Calculations on a tetragonal LaSb2(100) slab in P4/nmm (thickness t = 9.0 Å) with N12 yield a density of electronic states g(E) within roughly 0.2 eV on either side of the Fermi level of 0.466 states/eV per atom. With HSE06, we obtain for a hexagonal Ge2Mn6P(10-10) slab in P-62m (thickness t = 16.4 Å) a density of electronic states g(E) within roughly 0.2 eV on either side of the Fermi level of 0.420 states/eV per atom, a spin polarization near the Fermi level of -23.04 % and a maximum spin magnetic moment on a single atom of 4.020 μB. Calculations on a hexagonal Co3Ta(0001) slab in P63/mmc (thickness t = 10.3 Å) with PBEsol yield a density of electronic states g(E) within roughly 0.2 eV on either side of the Fermi level of 0.843 states/eV per atom, a spin polarization near the Fermi level of -56.85 % and a maximum spin magnetic moment on a single atom of 1.152 μB. With PBEsol, we obtain for a (100) film of HfMgZn (about 8 Å thick, with indium in place of the outermost magnesium) a density of electronic states g(E) within roughly 0.2 eV on either side of the Fermi level of 0.768 states/eV per atom. Calculations on a rhombohedral CSi4(11-20) slab in R-3m (thickness t = 5.2 Å) with r2SCAN yield a density of electronic states g(E) within roughly 0.2 eV on either side of the Fermi level of 0.165 states/eV per atom. With r²SCAN+rVV10, we obtain for tetragonal Ir2MgTa in P4/mmm a density of electronic states g(E) within roughly 0.2 eV on either side of the Fermi level of 0.509 states/eV per atom and a Fermi-surface average of v_F of 6.194 10⁵ m/s. Calculations on trigonal RhY2Zn6 in P-3m1 with r2SCAN yield a density of electronic states g(E) within roughly 0.2 eV on either side of the Fermi level of 0.554 states/eV per atom. With r2SCAN, we obtain for a rhombohedral C2NTa4(11-20) slab in R-3m (thickness t = 4.7 Å) a density of electronic states g(E) within roughly 0.2 eV on either side of the Fermi level of 0.536 states/eV per atom. With r2SCAN, we obtain for a (100) film of PSiTa (slab thickness of about 8 Å, indexed in the ordered cell, Ta atoms nearest the surface replaced with V) a density of electronic states g(E) within roughly 0.2 eV on either side of the Fermi level of 0.382 states/eV per atom, a spin polarization near the Fermi level of -14.29 % and a maximum spin magnetic moment on a single atom of 1.245 μB. Calculations on orthorhombic ordered Zr0.4Ti0.6C in Immm with HSE06 yield a density of electronic states g(E) within roughly 0.2 eV on either side of the Fermi level of 0.102 states/eV per atom. With r2SCAN, we obtain for a (110) film of MoNb (≈9-Å-thick layer) a density of electronic states g(E) within roughly 0.2 eV on either side of the Fermi level of 0.858 states/eV per atom. With HSE06+D3(BJ), we obtain for monoclinic MoReS3Te in Pm a density of electronic states g(E) within roughly 0.2 eV on either side of the Fermi level of 0.455 states/eV per atom. Calculations on a rhombohedral Au2CaPd3(0001) slab in R-3m (thickness t = 14.0 Å) with r2SCAN yield a density of electronic states g(E) within roughly 0.2 eV on either side of the Fermi level of 0.458 states/eV per atom. Calculations on tetragonal AuPd3 in I4/mmm with r²SCAN+SOC yield a density of electronic states g(E) within roughly 0.2 eV on either side of the Fermi level of 1.467 states/eV per atom and a Fermi-surface average of v_F of 2.385 10⁵ m/s. With vdW-DF, we obtain for tetragonal PdRh5 in P4/mmm a density of electronic states g(E) within roughly 0.2 eV on either side of the Fermi level of 1.531 states/eV per atom. With vdW-DF3-opt2, we obtain for a (0001) film of V2Ru (about 13 Å thick ({111} on the underlying cubic axes)) a density of electronic states g(E) within roughly 0.2 eV on either side of the Fermi level of 0.944 states/eV per atom.